Computed values

Crystal & Symmetry & Theory & Magnetic moment [μB/atom] \\
\hline
O6RuV2 & P2_1/c & r2SCAN+U & 0.00 \\